First-principles data

triclinic Fe₁₇O₁₈ (P-1) | r2SCAN+U | ΔE_f: -1.45 eV/atom